First-principles data

compound  case  functional  remark  result
corundum (Al2O3)  C on the O site (CO), charge +4, atom: Al with 5 O at 1.73 to 2.26 Å and 1 C at 2.16 Å, 2.1 Å from the defect  r2SCAN ΔSCF  such values missed their lab check, which had only other elements; metastable, as the same atoms form a lower defect  core-level Al 2p binding-energy shift (relative to the perfect crystal) 2.03 eV; initial-state part of the Al 2p shift (relative to the perfect crystal) 2.13 eV; final-state (screening) part of the Al 2p shift (relative to the perfect crystal) -0.10 eV
zinc-blende BP  H on the P site (HP), q = -1, spin 1/2, with off-center relaxation of H, phonon-electron scattering omitted  HSE06 (partly with r2SCAN force constants) + T-matrix and Boltzmann transport  the same calculation in r2SCAN missed its lab check on dopants that give free carriers; leaves out scattering by the defect's spin or reorientation; from a small supercell, whose images affect the defect strongly  threshold defect concentration (lowering the lattice thermal conductivity at 300 K by 10%) 2.3e+18 cm⁻³; threshold defect concentration (lowering the lattice thermal conductivity at 300 K by 50%) 3.2e+19 cm⁻³